Calculated properties

- Al2NP (R3m), neutral N interstitial, under +0.75% of biaxial strain in the (0001) plane (on the ordered crystal's own axes), 28-atom cell, from the pure elements: MACE-MPA-0 (machine-learned potential) formation energy 0.52 eV
- NaLaHf2O6 (I-42m): r²SCAN computed electronic band gap 4.55 eV
- alpha-CdSO4 (Pmn21), (100) surface, 9.9 Å film: PBE+D3(BJ) E$_{vac}$ − E$_{CBM}$ 4.64 eV
- W2CSi (P63/mmc), neutral Si vacancy, 32-atom cell, from the pure elements: SevenNet-0 (machine-learned potential) (remark: doubtful: it relaxed to a cell whose proportions differ from the given one's by over 8%) formation energy 2.25 eV
- ordered Sn$_{0.5}$Ge$_{0.5}$Se$_{0.5}$Te$_{0.5}$ (R3m): HSE06 computed E$_g$^dir 0.650 eV
- fluorite-type SrCl2 (Fm-3m), (110) surface, 22.0 Å film: r²SCAN average nearest-neighbor distance ⟨d$_{NN}$⟩ 2.982 Å, extent of the slab's atomic coordinates along the surface normal 19.92 Å, closest atom–atom distance 2.877 Å
- Ruddlesden–Popper Ba$_3$O$_7$Zr$_2$: PBEsol a-axis lattice constant 4.181 Å, unit-cell parameter c 21.65 Å
- ordered Hf$_{0.5}$Zr$_{0.5}$Se$_2$ (C2/m), 2D sheet, 2-layer: PBE+D3(BJ) E$_{vac}$ − E$_{CBM}$ 5.15 eV
- SnGa4Se7 (Pc), neutral Se vacancy (site 6 of 7), 24-atom cell, from the pure elements: PBEsol formation energy 2.13 eV
- tetragonal WSi2 (I4/mmm), (110) surface, 9.0 Å film: optB88-vdW workfunction 4.52 eV; vs measured: WSi2 (I4/mmm): work function 4.62 eV
- Sr2In2GaPb (P3m1), Al substituting for Ga, 1 in 4: PBE a-axis lattice constant 5.006 Å, unit-cell parameter c 8.535 Å, average nearest-neighbor distance at the 3-coordinate dopant site 2.916 Å, volumetric strain based on volume per atom -2.307 %
- AlNaSi(100) surface (P4/nmm), 8.1 Å thick film: r²SCAN (remark: doubtful: it includes the strain energy of another functional's geometry) γ$_{surf}$ 0.71 J/m2
- hexagonal close-packed palladium(10-10) surface, 9.6 Å thick film: r²SCAN workfunction 5.17 eV; vs measured: Pd (Fm-3m): work function 4.96 eV (298 K, photoelectric)
- S$_2$Se$_2$TaW (P3m1), P incorporated on the S sublattice (PS) (next to 3 Ta), doped with 12.5% phosphorus: optB86b-vdW D(E) averaged from about 0.4 eV below to about 0.4 eV above E$_F$ 0.366 states/eV per atom
- Fe$_3$MnNiPt(110) surface (P4mm), 7.2 Å thick film: LDA (remark: doubtful) workfunction 4.70 eV
- ordered Cd$_{0.5}$Zn$_{0.5}$Se$_{0.5}$Te$_{0.5}$ (R3m): LDA formation energy from the elements -0.41 eV atom⁻¹